Computed values

According to r2SCAN meta-GGA, Pd_Si at a Lomer edge dislocation in elemental silicon (space group Fd-3m) (Burgers vector 1/2⟨110⟩, line along ⟨110⟩, glide plane (001), core structure: 5/7 ring, one defect per 15.4 Å of line) (remark: the crystal between the cell's cores is strongly sheared) has a distance between palladium and its closest atom in the bulk, charge 0 of 2.34 Å, a Löwdin atomic charge on Pd in the bulk (q = 0) of 0.38 e and a V_rel in bulk (charge state 0) of -2.1 Å³.